First-principles data

Task: estimate the r2SCAN meta-GGA result for a Cl-on-F substitution in alpha-AlF3.
Answer: closest chlorine–fluorine distance, charge state +2 1.95 Å, off-centre displacement of the Cl atom at charge +2 1.21 Å, closest chlorine–aluminum distance, charge state +1 2.36 Å and off-centre displacement of the Cl atom at charge +1 0.75 Å